Calculated properties

compound, symmetry, case, theory, remark, theoretical Eg [eV]
HfSnO4, Cmmm, -3% biaxial strain in the (001) plane, DFT (PBEsol), -, 2.52
HRhS2, "Pmn2_1, No. 31", "(010)-plane biaxial strain: +2%, cell clamped out of plane", DD-RSH-CAM, "doubtful: the k-points may have missed a band edge, or a crossing of bands", 1.54
NiTa2Ti, "P4mm, No. 99", -, HSEsol, -, 0.00
Zr3Sc3Ru2Pd4, I4/mmm, -1.6% biaxial strain in the (110) plane, r²SCAN+SOC, -, 0.00
CdYZn4, "P6/mmm, No. 191", -, HISS, -, 0.00
HgTl2PbCl4, C2/m, "-3% biaxial strain in the (100) plane, other dimensions held", GW (G0W0@HSE06), -, 2.86
Mn3Nb2V, "P4/mmm, No. 123", "(110)-plane biaxial strain: +3%, cell clamped out of plane", DFT (PBEsol), -, 0.00
cobalt monosilicide (CoSi), "Pnma, No. 62", uniaxial strain ∥ [010]: +0.5%, DFT (r2SCAN), -, 0.00
Cl4LiY, "C2/m, No. 12", uniaxial strain ∥ [010]: -1%, HSE06+D3, -, 5.19
CaSiSr, "P4_2/mmc, No. 131", -, DFT (PBEsol), doubtful: the gap is so narrow that the bands may be crossed or inverted, 0.05
AlCsH6NaRb, "F-43m, No. 216", -, hybrid DFT (HSE06), -, 3.21
Mg4S3Te3Zn2, "P1, No. 1", -, hybrid DFT (HSE06), -, 2.74